First-principles data

## F-43m GaSb(110) on R-3m KNdTe2(10-11)
r2SCAN+rVV10 with HSE06 band edges results
remark: 4f levels left out
valence-band edge of the film above that of the substrate: 1.27 eV
conduction-band edge of the film above that of the substrate: 0.299 eV

## defect chalcopyrite ZnAl2Te4(100) with a delafossite CuCrO2(1-102) overlayer
r2SCAN+rVV10 with HSE06 band edges results
valence-band edge of the film above that of the substrate: 0.630 eV
conduction-band edge of the film above that of the substrate: 1.69 eV

## hexagonal MoTe2(0001) with a trigonal SrZn2P2(0001) overlayer
r2SCAN+rVV10 with HSE06 band edges results
valence-band edge of the film above that of the substrate: 0.416 eV
conduction-band edge of the film above that of the substrate: 0.653 eV

## Pnma MoO3(100) on Fm-3m CaO(100)
r2SCAN+rVV10 with HSE06 band edges results
valence-band edge of the film above that of the substrate: -1.73 eV
conduction-band edge of the film above that of the substrate: -3.84 eV

## cubic CdSe(110) with a cubic InP(110) overlayer
r2SCAN+rVV10 with HSE06 band edges results
valence-band edge of the film above that of the substrate: 0.355 eV
conduction-band edge of the film above that of the substrate: 0.347 eV

## F-43m ZnSe(100) on P42/nmc HfO2(001)
r2SCAN+rVV10 with HSE06 band edges results
valence-band edge of the film above that of the substrate: 3.69 eV
conduction-band edge of the film above that of the substrate: -0.275 eV

## orthorhombic Ca2Ga2O5(010) with an orthorhombic perovskite NaMgF3(001) overlayer
r2SCAN+rVV10 with HSE06 band edges results
valence-band edge of the film above that of the substrate: -3.73 eV
conduction-band edge of the film above that of the substrate: 1.87 eV

## monoclinic TaON(100) with a tetragonal KAlF4(001) overlayer
r2SCAN+rVV10 with HSE06 band edges results
valence-band edge of the film above that of the substrate: -0.851 eV
conduction-band edge of the film above that of the substrate: 5.77 eV

## tetragonal SnO2(101) with a tetragonal RbAgO(101) overlayer, lattice match 2
r2SCAN+rVV10 with HSE06 band edges results
valence-band edge of the film above that of the substrate: 2.14 eV
conduction-band edge of the film above that of the substrate: 2.17 eV

## tetragonal TlSe(110) with a zircon-type HfSiO4(100) overlayer
r2SCAN+rVV10 with HSE06 band edges results
valence-band edge of the film above that of the substrate: -4.38 eV
conduction-band edge of the film above that of the substrate: 2.39 eV

## tetragonal TlInSe2(100) with an α-Mg3Sb2(01-11) overlayer, lattice match 2
r2SCAN+rVV10 with HSE06 band edges results
valence-band edge of the film above that of the substrate: 0.767 eV
conduction-band edge of the film above that of the substrate: 0.336 eV

## zircon-type HfSiO4(100) with a tetragonal Bi2OS2(001) overlayer
r2SCAN+rVV10 with HSE06 band edges results
valence-band edge of the film above that of the substrate: 3.32 eV
conduction-band edge of the film above that of the substrate: -3.03 eV

## pyrochlore La2Zr2O7(110) with a tetragonal AlGaAs2(100) [zincblende (110)] overlayer, lattice match 2
r2SCAN+rVV10 with HSE06 band edges results
valence-band edge of the film above that of the substrate: 3.34 eV
conduction-band edge of the film above that of the substrate: -0.455 eV

## F-43m ZnSe(110) on I-43d Sc4C3(110)
r2SCAN+rVV10 with HSE06 band edges results
valence-band edge of the film above that of the substrate: -1.77 eV
conduction-band edge of the film above that of the substrate: -0.397 eV

## rhombohedral RbErO2(0001) with a rhombohedral NiCl2(0001) overlayer
r2SCAN+rVV10 with HSE06 band edges results
remark: 4f levels left out
valence-band edge of the film above that of the substrate: -2.31 eV
conduction-band edge of the film above that of the substrate: -3.16 eV

## tetragonal CuInS2(110) with an orthorhombic Sr2Ta2O7(010) overlayer
r2SCAN+rVV10 with HSE06 band edges results
valence-band edge of the film above that of the substrate: -2.75 eV
conduction-band edge of the film above that of the substrate: 0.416 eV

## tetragonal CaMoO4(001) with a rhombohedral BaTiF6(10-10) overlayer
r2SCAN+rVV10 with HSE06 band edges results
valence-band edge of the film above that of the substrate: -2.30 eV
conduction-band edge of the film above that of the substrate: -0.486 eV

## Fm-3m SrTe(100) on Fm-3m RbBr(100)
r2SCAN+rVV10 with HSE06 band edges results
valence-band edge of the film above that of the substrate: 3.06 eV
conduction-band edge of the film above that of the substrate: -0.107 eV

## orthorhombic InGaN2(010) [wurtzite (10-10)] with an antiperovskite Sr3BiN(100) overlayer
r2SCAN+rVV10 with HSE06 band edges results
valence-band edge of the film above that of the substrate: 1.31 eV
conduction-band edge of the film above that of the substrate: 0.438 eV

## cubic ZnGa2O4(111) with a hexagonal K3As(10-10) overlayer
r2SCAN+rVV10 with HSE06 band edges results
valence-band edge of the film above that of the substrate: 3.34 eV
conduction-band edge of the film above that of the substrate: -0.347 eV

## F-43m CdTe(110) on C2/c ZrMo2O8(001)
r2SCAN+rVV10 with HSE06 band edges results
valence-band edge of the film above that of the substrate: 3.03 eV
conduction-band edge of the film above that of the substrate: -0.00812 eV

## Pnma NaMgF3(010) on F-43m GaAs(110)
r2SCAN+rVV10 with HSE06 band edges results
valence-band edge of the film above that of the substrate: -5.71 eV
conduction-band edge of the film above that of the substrate: 2.59 eV

## cubic Lu2O3(110) with a rhombohedral CsGeI3(11-20) overlayer
r2SCAN+rVV10 with HSE06 band edges results
valence-band edge of the film above that of the substrate: 2.99 eV
conduction-band edge of the film above that of the substrate: -1.66 eV

## cubic CdTe(110) with a cubic CaO(100) overlayer, lattice match 2
r2SCAN+rVV10 with HSE06 band edges results
valence-band edge of the film above that of the substrate: -0.831 eV
conduction-band edge of the film above that of the substrate: 3.19 eV